DFT results

[PBEsol+U] CrOCl, sheet: ionization potential (IP) = 6.87 eV